Computed values

B on Ga's site next to Ca on Ga's site in wurtzite GaN [P63mc] (charge -1, atom: N with 1 B at 1.46 Å, 2 Ga at 1.94 Å and 1 Ca at 2.28 Å, 1.5 Å from the defect) was studied in r²SCAN, where its Bader charge of N (ground state) equals -1.90 e and its change in the Bader charge of N (from the perfect crystal) equals -0.29 e.
An N atom (bonded to 2 C and Hf, and to Hf of the surface; N-C 1.47 to 1.48 Å, N-Hf 2.52 Å, N-surface Hf 2.18 Å) of intact adsorbed HfCp(NMe2)3 on bare m-HfO₂(001) surface (surface coverage 0.95 nm⁻²) was studied in r2SCAN on r2SCAN+rVV10 geometries (remark: the surface is metastable, as it has a lower form; partly dissociated, with a bond stretched by over 18%; a bond of the surface opens), where its Bader charge of N (ground state) equals -1.27 e, its Bader charge of N (with the core hole, counting its charge) equals -1.20 e and its adsorbate's gain of Bader electrons with the core hole (which overstates the charge transfer) equals 0.23.
A B_N-Mg_B pair in h-BN [P6₃/mmc, #194] (at the measured lattice, charge -1, atom: N with 2 B at 1.39 to 1.40 Å and 1 Mg at 1.93 Å, 1.6 Å from the defect) was studied in r²SCAN (remark: leaves out electrons in basins with no nucleus), where its Bader charge of N (ground state) equals -2.18 e and its change in the Bader charge of N (from the perfect crystal) equals 0.04 e.
Hf on Al's site next to interstitial N in wurtzite AlN [P63mc] (charge -2) was studied in r²SCAN, where its Bader charge of N (one atom 1.1 Å from the defect's centre) equals -2.25 e, its Bader charge of N (mean over 2 atoms 1.9 Å from the defect's centre) equals -2.16 e, its Bader charge of Al (mean over 2 atoms 2.2 Å from the defect's centre) equals 2.42 e, its Bader charge of Al (mean over 2 atoms 2.3 Å from the defect's centre) equals 2.42 e, its Bader charge of N (one atom 2.6 Å from the defect's centre) equals -2.37 e and its Bader charge of N (mean over 2 atoms 2.9 Å from the defect's centre) equals -2.24 e.